We ran r2SCAN+rVV10 on tetragonal Br2 Cl4 K2 Pd1 (I4/mmm, tetragonal) and found that its computed band gap is 0.8 eV. When rhombohedral ordered Hf0.25Zr0.75Se2 (R-3m, rhombohedral) is calculated with HSE06 hybrid DFT, the computed band gap is 0.9 eV. When trigonal Ag2 F8 Fe1 (P-3m1, trigonal) is calculated with HSE06 hybrid DFT, the computed band gap is 0.0 eV. When RaMn2O4 (P21/m) is calculated with HSE06 hybrid DFT, the computed band gap is 3.2 eV. When CeSc2I6 (C2/m) is calculated with r2SCAN+rVV10, the computed band gap is 0.2 eV. When hexagonal Fr1 I3 V1 (P63/mmc, hexagonal) is calculated with r2SCAN+U+rVV10, the computed band gap is 2.8 eV. When Cs2LiCeF6 (Fm-3m) is calculated with HSE06 hybrid DFT, the computed band gap is 5.1 eV. When hexagonal Ag1 Bi1 Ca1 (P63/mmc, hexagonal) is calculated with HSE06 hybrid DFT, the computed band gap is 0.0 eV. When monoclinic Cd1 Hg2 K2 Se4 (C2/m, monoclinic) is calculated with r2SCAN+rVV10, the computed band gap is 1.0 eV. We ran HSE06 hybrid DFT on monoclinic As1 O5 Pa1 (C2/c, monoclinic) and found that its computed band gap is 5.1 eV. We ran HSE06 hybrid DFT on tetragonal F1 Gd4 Na5 O16 Si4 (I-4, tetragonal) and found that its computed band gap is 6.5 eV. When Ca3Ru2O7 (Cmc21) is calculated with HSE06 hybrid DFT, the computed band gap is 0.5 eV.